DFT (r2SCAN) run on BaAuGe3 (I4mm, No. 107) finished: ρ = 8.078 g cm⁻³, ⟨d_NN⟩ = 2.792 angstrom, cell parameter a = 4.689 angstrom, lattice parameter c = 10.33 angstrom, average Au-site bond length (5 nearest neighbors) = 2.626 angstrom